First-principles data

| compound | system | functional | remark | result |
|---|---|---|---|---|
| Sc(CH3NC(CH3)NCH2) adsorbed on Al/Sc-terminated Al3Sc(111) precovered with 12.1 N per nm² | 1.16 nm² cell | optB88-vdW//rev-vdW-DF2 | the same calculation in rev-vdW-DF2 missed its lab check on clean surfaces; the surface itself rearranges; the layer rearranges into a lower form than its reference; the layer has a lower arrangement that the search missed; may include a further rebuilding of the surface | formation energy (against Sc(s), CH4(g), NH3(g) and H2(g)) -0.38 eV |
| CH3N(CH2)CH2CH2N(CH3)CH3 adsorbed on Co/Si-terminated CoSi(100) | - | rev-vdW-DF2 | this method missed its lab check | formation energy (against CH4(g), NH3(g) and H2(g)) 4.22 eV |
| Cu(CH3)* on Cu(111) | - | r²SCAN+rVV10//rev-vdW-DF2 | the same calculation in rev-vdW-DF2 missed its lab check | formation energy (against Cu(s), CH4(g) and H2(g)) 1.56 eV |
| interstitial F in amorphous In-Ga-Zn oxide (In:Ga:Zn = 5:1:6) | at a site where it rests at charge -1 as a fluoride ion, with F bonded to Zn at 2.12 Å, In at 2.12 Å, Fermi level at the conduction band minimum, against ½F2 | HISS | a learned potential made the glass; not checked against measurements; one site in one model | formation energy (charge -1) -3.51 eV |
| a-InGaZnO (In:Ga:Zn = 3:2:1) with one O atom replaced by N | at an O site originally bonded to Ga at 1.89 Å, Zn at 1.94 Å, In at 2.18 Å, In at 2.49 Å, Fermi level at the conduction band minimum, against ½N2 and ½O2 | HSE06 | a learned potential made the glass; not checked against measurements, and a related check on crystals missed; one site in one model | formation energy (charge +1) 5.74 eV; formation energy (charge -1) 3.84 eV |
| Cp adsorbed on Rh(111) precovered with 4.0 CO per nm² | 1.01 nm² cell | r²SCAN+rVV10//rev-vdW-DF2 | the same calculation in rev-vdW-DF2 missed its lab check on clean surfaces; the slab's lower magnetic state isn't used | formation energy (against CH4(g) and H2(g)) 3.71 eV; change in adsorption energy from the clean surface (positive if weaker) -0.30 eV |
| an O vacancy near the interface of amorphous SiO2 on amorphous InGaZnO4 | 4.3 Å into the amorphous SiO2 from interface 2, at a site bonded to 2 Si, Fermi level at the VBM of amorphous InGaZnO4, against O2 molecules | r²SCAN | one site in one model; not converged with the cell's size; not checked against measurements | formation energy (charge +1) 4.97 eV |
| HCOO adsorbed on Mo(110) precovered with 5.3 Br per nm² | 1.12 nm² cell | rev-vdW-DF2 | this method missed its lab check on clean surfaces; the layer rearranges into a higher form than its reference, and a lower one may exist | formation energy (against H2O(g), CH4(g) and H2(g)) 0.43 eV; change in adsorption energy from the clean surface (positive if weaker) 0.58 eV |
| interstitial O2 in amorphous In-Zn-O (In:Zn = 1:5) | at a site beside a void where it rests at charge 0 as a triplet O2 molecule, with O bonded to In at 2.62 Å, and O bonded to Zn at 2.44 Å, Fermi level at the conduction band minimum, against O2 gas | DD-PBE0 | a learned potential made the glass; not checked against measurements, and a related check on crystals missed; without dispersion; one site in one model; includes a lasting rearrangement of the glass | formation energy (charge -1) -0.77 eV; formation energy (charge -2) -1.61 eV |
| cyclo-CCHCH(O)CHCHCH adsorbed on Ir(211) | - | r²SCAN+rVV10//rev-vdW-DF2 | the same calculation in rev-vdW-DF2 missed its lab check | formation energy (against H2O(g), CH4(g) and H2(g)) 6.21 eV |
| interstitial hydrogen near the interface between amorphous Al2O3 and the underlying amorphous SiO2 | 3.6 Å into the amorphous SiO2 from interface 2, bonded to 1 O at charge +1, bonded to 1 Si at charge -1, Fermi level at the VBM of amorphous Al2O3, against H2 molecules | HSE06 | one site in one model; a lower state of another sort isn't counted; not checked against measurements | formation energy (charge 0) 2.28 eV |
| CHCHCHCHCCH* on Si-terminated PtSi(011) (setting with b < a < c) | - | r²SCAN+rVV10//rev-vdW-DF2 | the same calculation in rev-vdW-DF2 missed its lab check | formation energy (against CH4(g) and H2(g)) 7.18 eV |
| SiC adsorbed on Ru(10-15) | - | optB88-vdW//rev-vdW-DF2 | the same calculation in rev-vdW-DF2 missed its lab check | formation energy (against CH4(g), SiH4(g) and H2(g)) -0.07 eV |
| interstitial F in amorphous In-Zn oxide (In:Zn = 5:1) | at a site where it rests at charge -1 as a fluoride ion, with F bonded to In at 2.16 Å, In at 2.40 Å, In at 2.47 Å, In at 2.50 Å, Fermi level at the conduction band minimum, against ½F2 | r²SCAN | a learned potential made the glass; not checked against measurements; one site in one model | formation energy (charge -1) -2.37 eV |
| F_i in a-InGaZnO4 | at a site where it rests at charge -1 as a fluoride ion, with F bonded to Zn at 2.02 Å, Zn at 2.06 Å, In at 2.31 Å, Fermi level at the conduction band minimum, against ½F2 | HISS | a learned potential made the glass; not checked against measurements; one site in one model | formation energy (charge -1) -3.66 eV |
| near-interface H interstitial in Si4O5N2/Si(001) | 0.5 Å into the Si from interface 2, bonded to 1 N at charge +1, bonded to 1 Si at charge -1, Fermi level at the VBM of Si, against H2 molecules | HSE06 | one site in one model; its depth differs with its charge; not checked against measurements | formation energy (charge +1) -0.26 eV |
| interstitial F in amorphous In-Ga-Zn oxide (In:Ga:Zn = 2:2:1) | mean over sites, Fermi level at the conduction band minimum, against ½F2 | DD-PBE0 | a learned potential made the glass; not checked against measurements | formation energy (charge -1) -3.65 eV |
| CH3CH2CH2CH adsorbate on RuAl(100), Al-terminated | - | RPBE//rev-vdW-DF2 | the same calculation in rev-vdW-DF2 missed its lab check | formation energy (against CH4(g) and H2(g)) 3.86 eV |
| SiHBr(ads) on the mixed Mo–Si termination of tetragonal MoSi2(110) | - | rev-vdW-DF2 | this method missed its lab check; some starts fell apart, so it may be short-lived | formation energy (against SiH4(g), HBr(g) and H2(g)) -1.92 eV |
| Al(C2H5)3F on the Al/Rh-terminated (110) surface of RhAl | - | rev-vdW-DF2 | this method missed its lab check; a bond is so stretched that an adsorbate may be little more than its pieces | formation energy (against Al(s), CH4(g), HF(g) and H2(g)) 1.32 eV |
| F on O's site in amorphous In-Ga-Zn oxide (In:Ga:Zn = 1:1:2) | at an O site originally bonded to Zn at 1.92 Å, Zn at 1.95 Å, In at 2.11 Å, Fermi level at the conduction band minimum, against ½F2 and ½O2 | DD-PBE0 | a learned potential made the glass; not checked against measurements; one site in one model | formation energy (charge +1) -0.60 eV |
| Si on C's site near the interface of SiO2 on the polar faces of 4H-SiC | 3.8 Å into the 4H-SiC from interface 1, the Si face, (0001), of 4H-SiC against SiO2, at a site bonded to 4 Si, Fermi level at the VBM of 4H-SiC, against Si and graphite | HISS | one site in one model; not checked against measurements | formation energy (charge +2) 3.41 eV; formation energy (charge +1) 3.23 eV; formation energy (charge 0) 3.62 eV |
| amorphous indium zinc oxide (In:Zn = 1:3 in atomic ratio) with interstitial chlorine | at a site where it rests at charge -1 as a chloride ion, with Cl bonded to Zn at 2.40 Å, Zn at 2.40 Å, Zn at 2.41 Å, Zn at 2.61 Å, Fermi level at the conduction band minimum, against ½Cl2 | HSE06 (relaxed in HSE06) | a learned potential made the glass; not checked against measurements; one site in one model | formation energy (charge -1) -0.21 eV |
| O at an interstitial site in amorphous In-Ga-Zn oxide (In:Ga:Zn = 2:1:1 at. ratio) | at a site where it rests at charge 0 as a peroxide ion, with O bonded to Zn at 2.06 Å, In at 2.18 Å, In at 2.40 Å, and O bonded to In at 2.16 Å, In at 2.19 Å, Zn at 2.28 Å, Fermi level at the conduction band minimum, against ½O2 | HISS | a learned potential made the glass; not checked against measurements, and a related check on crystals missed; one site in one model | formation energy (charge 0) 0.89 eV; formation energy (charge -2) -1.53 eV |
| Zr(CH3NCH2)(N(CH3)2) adsorbed on Si-terminated ZrSi2(021) (axes c < a < b) | - | rev-vdW-DF2 | this method missed its lab check | formation energy (against Zr(s), CH4(g), NH3(g) and H2(g)) 1.19 eV |
| interstitial hydrogen near the interface between amorphous HfO2 and the underlying amorphous InGaZnO4 | 1.8 Å into the amorphous HfO2 from interface 1, bonded to 1 O at charge +1, bonded to 1 In + 1 Zn at charge -1, Fermi level at the VBM of amorphous InGaZnO4, against H2 molecules | HSE06 | one site in one model; its depth differs with its charge; not checked against measurements | formation energy (charge -1) 4.37 eV |
| F dopant at the O site of amorphous In-Ga-O with cation ratio In:Ga = 3:1 | at an O site originally bonded to Ga at 1.91 Å, In at 2.20 Å, In at 2.21 Å, In at 2.33 Å, Fermi level at the conduction band minimum, against ½F2 and ½O2 | HISS | a learned potential made the glass; not checked against measurements; one site in one model | formation energy (charge +1) -0.41 eV; formation energy (charge -1) 0.47 eV |
| interstitial H near the interface of Si3N4 with Al0.25Ga0.75N of either polarity | 1.4 Å into the amorphous Si3N4 from interface 1, the metal face, (0001), of Al0.25Ga0.75N against Si3N4, bonded to 1 N at charge +1, bonded to 1 Si at charge -1, Fermi level at the VBM of Al0.25Ga0.75N, against H2 molecules | HISS | one site in one model; the defect moves or rebonds away from this site; not checked against measurements | formation energy (charge -1) 3.83 eV |
| CN on the Hf/N-terminated (100) surface of HfN | - | RPBE//rev-vdW-DF2 | the same calculation in rev-vdW-DF2 missed its lab check; the program warned about an electronic state | formation energy (against CH4(g), NH3(g) and H2(g)) 1.75 eV |
| WF2* on W(110) | - | r²SCAN+rVV10//rev-vdW-DF2 | the same calculation in rev-vdW-DF2 missed its lab check | formation energy (against W(s), HF(g) and H2(g)) -2.19 eV |
| SiF adsorbed on C54-TiSi2(111) with Si termination | - | rev-vdW-DF2 | this method missed its lab check | formation energy (against HF(g), SiH4(g) and H2(g)) -1.20 eV |
| Al(N(CH3)2)Cp adsorbed on Al-terminated Al3Ti(110) | - | optB88-vdW//rev-vdW-DF2 | the same calculation in rev-vdW-DF2 missed its lab check | formation energy (against Al(s), CH4(g), NH3(g) and H2(g)) 5.14 eV |